compound	space group	system	method	remark	result
OH-terminated α-cristobalite SiO₂(101) with 4.9 OH nm⁻² as single silanols	-	reaction O-SiH(NMe2)2* + OH → O-SiH(NMe2)(NMeCH2)* + H2O (hydrogen abstraction by a radical; following O-H* + SiH(NMe2)3 → O-SiH(NMe2)2* + HNMe2; the grafted Si is bonded to one O of the surface), 1.63 nm² cell	HSE06-D3(BJ)//r²SCAN+rVV10 with a CCSD(T) cluster correction	not checked against measurements; no saddle was found; the barrier from the intact adsorbed state is unknown	overall energy barrier including desorption (largest rise from any state to a subsequent one) 0.70 eV
wz-GaN:Ca,Zr with 16.7% Ca and 16.7% Zr as percentages of all cation sites	-	(0001) film at -2% biaxial strain, one quasi-random Ga32Ca8Zr8N48 cell, uniform polarization reversal through the layered hexagonal structure	LDA	the same calculation in r2SCAN+rVV10 missed its lab check; real films switch at far lower fields	theoretical intrinsic coercivity from the steepest slope of the polarization-reversal path, forward 30.4 MV/cm; intrinsic coercive field from the maximum slope of the switching path, backward 34.8 MV/cm
SiO₂/4H-SiC(1-100)	-	C atom (bonded to 3 Si at 1.79 to 1.81 Å; 2.8 Å from the defect's centre; 0.8 Å into the 4H-SiC from the interface) at C on Si's site (charge -1; spin moment 1 μB; 2.3 Å into the 4H-SiC from the interface) in a stack	HSE06 ΔSCF	atoms' shifts narrowly missed their lab check; one small model of the interface; the mean of any spin-split line	C 1s CLS vs. the same atom with the defect absent -2.47 eV
carbon adatom on gold (100)	-	-	r²SCAN+rVV10	-	adatom–Au bond length (shortest) at the most stable site 2.14 angstrom; adatom height at the lowest-energy site, relative to the outermost atom of the clean surface 0.16 angstrom; Bader charge at the lowest-energy site -0.46 e; unsigned Hirshfeld spin moment of the adatom in its ground-state adsorption site 0.00 μ_B
hydroxylated α-Al₂O₃(0001) surface with 15.3 bridging OH groups per nm²	-	Ta atom (bonded to 5 O, and to O of the surface) of intact adsorbed Ta(OEt)5, coverage 0.73 per nm²	r²SCAN ΔSCF on r²SCAN+rVV10 geometries	not checked against measurements; less sure for a transition metal in a compound	core-level Ta 4f7/2 binding-energy shift (relative to Ta bonded to 5 O in gaseous Ta(OEt)5) -0.57 eV; initial-state part of the Ta 4f7/2 shift (relative to Ta bonded to 5 O in gaseous Ta(OEt)5) 0.33 eV; final-state (screening) part of the Ta 4f7/2 shift (relative to Ta bonded to 5 O in gaseous Ta(OEt)5) -0.90 eV
gaseous SiHCl	-	name: chlorosilylene	G0W0@ωB97X-D3(BJ)//ωB97X-D3(BJ)	not checked against measurements	binding energy of occupied level 5, counted from the highest, with levels of like energy grouped 25.5 eV
hafnium zirconate	Pc	Al atom occupying a Zr lattice site adjacent to a La atom occupying a Zr lattice site, polar orthorhombic phase, Hf and Zr in alternate (001) planes, charge -1, spin 1/2, about C1 symmetry, nucleus: Zr with 7 O at 2.06 to 2.22 Å, 2.15 Å from the atom with the most spin	r²SCAN on HSE06 geometries	this charge is never the stable one; the isotropic part is numerically unsure by about 3 MHz; the isotropic part lacks core polarization; in a test radical the isotropic part was over 25% off the all-electron value	isotropic component of the ⁹¹Zr hyperfine tensor 6.63 MHz
amorphous indium gallium zinc oxide with an atomic ratio of In:Ga:Zn = 3:2:1	-	O atom (neighbours Ga at 1.81 Å (which has 4 O), Zn at 2.05 Å (5 O), In at 2.38 Å (6 O)), defect-free, quenched sample 2, 1 eV broadening, energy scale calibrated to ZnO's measured peak	r²SCAN with a full core hole	not checked against measurements; a learned potential made the glass	oxygen K-edge photoabsorption cross section at peak 1 of 2 1.12 Mb; O K-edge absorption cross section at the 2nd of 2 peaks 0.42 Mb
amorphous indium gallium zinc oxide with an atomic ratio of In:Ga:Zn = 4:1:1	-	O atom (bonded to 3 In; 3.54 Å from the defect) at interstitial H (charge +1; as a hydroxyl; nearest metals In at 2.5 Å, Zn at 2.5 Å, In at 2.6 Å, In at 2.8 Å and In at 3.0 Å)	r2SCAN	not checked against measurements; a learned potential made the glass; without the cell's charged background, about 0.2 eV higher per unit of positive charge; with the core hole its sign may differ	initial-state O 1s core-level binding energy shift relative to the O average in the defect-free film -0.61 eV; initial-state chemical shift of the O 1s XPS binding energy from the same atom's defect-free value 0.08 eV
one Cd atom on free-standing monolayer 1T-HfS2 with one S vacancy in the upper face	-	-	rev-vdW-DF2 on r²SCAN+rVV10 geometries	the same calculation in r2SCAN+rVV10 missed its lab check	depth of the deepest binding site below the free-atom energy (positive if bound) 0.96 eV; transition-state energy relative to the isolated atom, for passage through the sheet 2.63 eV; energy change from an adatom on the pristine sheet to the most stable site -0.78 eV; transition-state energy for passing through the sheet, relative to an adatom on the pristine sheet 2.80 eV
Si₄O₅N₂ glass	-	reaction Si-O + H2 → Si-H + H-O of one molecule with one Si-O bond, at one 1.62 Å bond picked as typical, with the attacked Si bonded to 3 O and 1 N, and the leaving O to 2 Si at an angle of 124° to the bond	r²SCAN+rVV10	not checked against measurements; a learned potential made the glass	energy of the pre-reaction complex relative to the gas-phase molecule and the bare glass -0.06 eV
Sn-alloyed polar Pca2₁ Hf₀.₅Zr₀.₅O₂ with Sn on 6.25% of cation sites	-	(001) film at 0% biaxial strain, one quasi-random Hf15Zr15Sn2O64 cell, uniform polarization reversal with the polar and spacer layers swapping roles	r²SCAN+rVV10	-	average displacement of the anions with respect to the cations 0.560 angstrom; effective charge of an anion over its travel -1.95 e
reaction MoH(NH3)Cp2* → Mo(NH3)Cp2* + H* on Mo/N-terminated β-Mo2N(001)	-	-	optB88-vdW//rev-vdW-DF2	the same calculation in rev-vdW-DF2 missed its lab check; an adsorbate's ring lies on the surface, and has nearly left its metal	energy barrier for the surface reaction from the adsorbed initial state 0.22 eV
an interstitial O2 molecule in amorphous In-Ga oxide (In:Ga = 1:5)	-	at a site beside a void where it rests at charge 0 as a triplet O2 molecule, with O bonded to no metal, and O bonded to no metal, Fermi level at the conduction band minimum, against O2 gas	DD-PBE0	a learned potential made the glass; not checked against measurements, and a related check on crystals missed; without dispersion; one site in one model	E^f (q = 0) 0.67 eV; E^f (q = -1) -0.31 eV; E^f (q = -2) -1.70 eV
reaction Al(N(CH₃)₂)2(EtCp)* → Al(N(CH₃)₂)2* + (EtCp)* on Al-terminated Ni₂Al₃(10-11)	-	-	harmonic transition-state theory on r²SCAN+rVV10//rev-vdW-DF2	the same calculation in rev-vdW-DF2 missed its lab check on barriers	common logarithm of the rate constant of the back reaction in s⁻¹ per site, at 300 °C and unit coverages 5.4; log10 of the fraction of gas-phase collisions with the surface that lead to reaction at 300 °C 0.0
a-C:H network whose H atomic fraction is 36% (represented by C₉₆H₅₄)	-	reaction C=C + HBr → C(Br)-CH of one molecule with one C=C bond, at one 1.32 Å bond picked as typical, with the attacked C bonded to 3 C, and the double bond's other C to 3 C at angles of 116° and 126° to the bond, with the molecule beside it, before it reacts	r²SCAN+rVV10	the glass is a bond-switching model	distance from the attacked C to the double bond's other C 1.32 Å; separation between the C under attack and the incoming molecule's Br 4.01 angstrom; distance of the transferred hydrogen atom from the molecule's bromine atom 1.48 angstrom; distance from the double bond's other C to the transferred H 2.75 Å